At the TPSSh level, triclinic Fe2As2N3Br3 in P1 (in the unit cell of Fe2P2N3Br3) shows a calculated band gap of 1.53 eV. At the PBEsol level, orthorhombic Co5W in Cmmm (under biaxial strain of +2.4% in the (001) plane) shows a net moment of 0.72 μB per atom. At the AM05 level, phenacite-type germanium(IV) nitride (applied [1-100]–[11-20] shear of +1.2%) (remark: doubtful) shows a hole mass (harmonic mean over directions) of 5.804 m_e. At the PBEsol level, orthorhombic CuBa2P2 in Cmc21 shows a volume of 28.2 Å³ per atom. According to r²SCAN, orthorhombic AgNiBa4O8 in Cmmm ([100] axis strained uniaxially by -2%) has a density of states within about 0.4 eV of the Fermi level of 0.608 states/eV per atom, a spin polarisation near the Fermi level of -25.28 %, a largest spin moment on one atom of 0.249 μB, an energy relative to the unstrained cell of 2.342 meV/atom and a uniaxial stress, positive in tension of -2.640 GPa. At the PBEsol level, trigonal TiTa2Sr3O9 in P-3m1 ([11-20] axis strained uniaxially by -0.8%) shows a volume of 12.6 Å³ per atom. At the r²SCAN level, Pt5NiPdSi2 in I-4m2 shows a lattice constant a of 3.888 Å, a lattice constant c of 18.87 Å, a density of 13.93 g/cm³, a mean distance to the nearest neighbour of 2.430 Å, a shortest distance from Si to its first shell of neighbours of 2.384 Å and a longest distance from Si to its first shell of neighbours of 2.413 Å. According to AM05, PdInF6 in P-1 (remark: doubtful: the average over energy may be far from the value at the Fermi level itself, and can even change the other way) has a density of states within about 0.2 eV of the Fermi level of 0.602 states/eV per atom. At the r²SCAN level, rhombohedral Mn3Mg2S2Te3 in R3m (remark: doubtful) shows a mean electron mass of 5.46 electron masses. At the r²SCAN level, trigonal WNb2Si3C6 in P3m1 ([1-100] axis strained uniaxially by -1%) shows a density of states within about 0.4 eV of the Fermi level of 0.269 states/eV per atom, an energy relative to the unstrained cell of 1.185 meV/atom and a uniaxial stress, positive in tension of -3.167 GPa. At the LDA level, orthorhombic Co5RuW2 in Amm2 ([010] axis strained uniaxially by -1.5%) shows a volume of 11.3 Å³ per atom. At the PET-OMAD-S (machine-learned potential) level, orthorhombic Cd6SSe2Te3 in Pmm2 shows a volume of 30.5 Å³ per atom. At the r²SCAN level, LaB4C4 in P-6m2 (+2.4% biaxial strain in the (0001) plane) shows a density of states within about 0.2 eV of the Fermi level of 0.432 states/eV per atom, an energy relative to the unstrained cell of 23.88 meV/atom and a mean in-plane stress, positive in tension of 11.69 GPa. At the PET-OMat-S (machine-learned potential) level, tetragonal Al2Co2RhIrTi2 in P-4m2 shows an elastic constant C44 of 105.4 GPa, a Poisson's ratio (Hill average) of 0.326, a longitudinal speed of sound in a polycrystal of 5.755 km/s, a transverse speed of sound in a polycrystal of 2.928 km/s and an elastic Debye temperature of 409.8 K. According to MACE-MPA-0 (machine-learned potential), tetragonal Pd4Co3Fe8Mn in P4mm has an energy of formation of 0.01 eV per atom. At the r²SCAN level, rhombohedral PdKF6 in R-3m ([1-100] axis strained uniaxially by -3.6%) shows a volume of 14.0 Å³ per atom. According to revTPSS, orthorhombic TaHf2VSi4 in Pmmm (pressure: 12 GPa) has a density of states within about 0.2 eV of the Fermi level of 0.452 states/eV per atom. At the AM05 level, tetragonal Cd3Fe4Ge in P4/mmm (in the unit cell of Fe4Al3Ge) shows a net moment of 0.62 μB per atom. At the PBEsol level, trigonal Cd5PbS6 in P3m1 shows a calculated band gap of 1.13 eV. According to evGW@r2SCAN, monoclinic ordered Y3Sc0.5Al0.5N4 in P2/m has a calculated smallest direct gap of 0.886 eV and a median energy of the optical transitions of 5.580 eV. At the N12 level, ZnSnSeTe in P3m1 (remark: doubtful: it includes the strain energy of another functional's geometry) shows an energy of formation of -0.30 eV per atom. According to LDA, rhombohedral CSi5 in R32 (+1% equibiaxial strain in (0001), other strain components zero) (remark: doubtful: the gap is so narrow that the bands may be crossed or inverted) has a calculated band gap of 0.14 eV. According to LDA, monoclinic ordered MgSn0.5Ge0.5O3 in C2/m has a calculated smallest direct gap of 2.461 eV. According to r2SCAN0, BeCdHg4Zn2Te8 in Cm (at 4 GPa) has a calculated band gap of 1.81 eV.